r²SCAN gives potassium gold arsenide (K$_{2}$AuAs) (Cmcm, No. 63) (remark: doubtful: it includes the strain energy of another functional's geometry) a formation energy of -0.6 eV per atom.

GGA-PBE predicts that lead tin telluride (PbSnTe$_{2}$) (R$\bar{3}$m, No. 166) has a formation energy of -0.3 eV per atom.

PET-MAD-S 1.6 (machine-learned potential) predicts that Sb$_{2}$Se$_{3}$ (diantimony triselenide) (Pnma, No. 62) (remark: doubtful: it includes the strain energy of another functional's geometry) has a formation energy of -0.3 eV per atom. When Sb2Se3 (Pnma) is measured, the formation enthalpy is -127.7 kJ/mol (298 K).

GGA-PBEsol gives Si5C4Ge (Imm2) a formation energy of 0.0 eV per atom.

rev-vdW-DF2 gives a two-dimensional structure of cadmium nickel titanium telluride (CdNiTiTe$_{4}$) (R3m, No. 160) (1 layer) a formation energy of -0.2 eV per atom.

PBE+D3(BJ) predicts that a sheet of ZrSnS4 (P2/m) (1 layer) has a formation energy of -1.0 eV per atom.

MACE-MPA-0 (machine-learned potential) predicts that ordered Ge$_{1.5}$Si$_{1.5}$N$_{4}$ (Pm, No. 6) has a formation energy of -0.6 eV per atom.

r²SCAN predicts that ordered W$_{0.5}$Mo$_{0.5}$O$_{2}$ (Cmmm, No. 65) has a formation energy of -2.1 eV per atom.

PET-OMat-S (machine-learned potential) predicts that Pt4Ni3 (Cm) has a formation energy of 0.0 eV per atom.

GGA-PBE predicts that Cu2TeSe (P-6m2) has a formation energy of 0.0 eV per atom.

LDA predicts that SnGeN2 (Ima2) (remark: doubtful: it includes the strain energy of another functional's geometry) has a formation energy of -0.2 eV per atom.

r²SCAN gives intermetallic CoNiAg$_{2}$Cu$_{4}$ (P4/nmm, No. 129) (remark: doubtful: it includes the strain energy of another functional's geometry) a formation energy of 0.2 eV per atom.

PET-OMat-S (machine-learned potential) predicts that yttrium scandium aluminum nitride (Y$_{2}$Sc$_{2}$AlN$_{5}$) (R3m, No. 160) has a formation energy of -1.6 eV per atom.

revPBE gives ordered Mg$_{0.5}$Zn$_{0.5}$O (P3m1, No. 156) (remark: doubtful: it includes the strain energy of another functional's geometry) a formation energy of -1.9 eV per atom.

GGA-PBE gives sodium indium telluride (NaInTe$_{2}$) (I4/mcm, No. 140) (remark: doubtful: it includes the strain energy of another functional's geometry) a formation energy of -0.6 eV per atom.

GGA-PBEsol gives Ba$_{6}$SiGeO$_{10}$ (I$\bar{4}$2m, No. 121) a formation energy of -2.8 eV per atom.

GGA-PBEsol predicts that sulvanite Cu3VS4 (P-43m) has a formation energy of -0.6 eV per atom.

GGA-PBE predicts that ordered InAs$_{0.5}$Sb$_{0.5}$ (Pmn2$_{1}$, No. 31) has a formation energy of -0.2 eV per atom.

MACE-MPA-0 (machine-learned potential) gives CdHg3Te4 (P-43m) a formation energy of -0.3 eV per atom.

LDA predicts that NiSi (nickel monosilicide) (Pmmn, No. 59) (remark: doubtful: it includes the strain energy of another functional's geometry) has a formation energy of -0.5 eV per atom. Measurements on NiSi (Pnma) find a formation enthalpy of -85.9 kJ/mol.

PBE+D3(BJ) predicts that a two-dimensional structure of Mo$_{3}$WS$_{4}$Se$_{4}$ (R3m, No. 160) (1 layer) has a formation energy of -0.7 eV per atom.

PBE+D3(BJ) gives TiSnS$_{2}$Se$_{2}$ (P2/m, No. 10) a formation energy of -0.8 eV per atom.

GGA-PBEsol predicts that intermetallic Ca$_{3}$LaSn$_{2}$ (P$\bar{3}$m1, No. 164) (remark: doubtful: it includes the strain energy of another functional's geometry) has a formation energy of -0.6 eV per atom.

PBE+D3(BJ) predicts that ordered Ge$_{0.5}$Si$_{1.5}$C$_{3}$ (Cm, No. 8) (remark: doubtful: it includes the strain energy of another functional's geometry) has a formation energy of 0.5 eV per atom.

GGA-PBE gives ZrN (zirconium(III) nitride) (P6$_{3}$/mmc, No. 194) a formation energy of -1.4 eV per atom. Experimentally, ZrN (Fm-3m) has a formation enthalpy of -87 kcal/mol (298 K).

PET-MAD-S 1.6 (machine-learned potential) gives titanium molybdenum aluminum carbide (TiMoAlC) (P$\bar{3}$m1, No. 164) a formation energy of -0.5 eV per atom.

LDA gives intermetallic CsBa$_{2}$ (P6$_{3}$/mmc, No. 194) a formation energy of 0.2 eV per atom.

GGA-PBE predicts that strontium silver oxide (SrAg$_{2}$O$_{2}$) (I4$_{1}$/amd, No. 141) (remark: doubtful: it includes the strain energy of another functional's geometry) has a formation energy of -1.1 eV per atom.

GGA-PBE gives rhombohedral bismuth iron oxide (remark: not the ground state) a formation energy of -1.2 eV per atom.

r²SCAN predicts that GeO$_{2}$ (germanium(IV) oxide) (P6$_{4}$22, No. 181) (remark: doubtful: it includes the strain energy of another functional's geometry) has a formation energy of -1.7 eV per atom. In the lab, GeO2 (phase not stated) shows a formation enthalpy of -580 kJ/mol, or -2.004 eV/atom (298 K).

GGA-PBEsol gives strontium zirconium titanium oxide (Sr$_{2}$ZrTiO$_{6}$) (I4/m, No. 87) (remark: doubtful: it includes the strain energy of another functional's geometry) a formation energy of -3.3 eV per atom.

GGA-PBEsol predicts that Nb6BC3 (Amm2) has a formation energy of -0.4 eV per atom.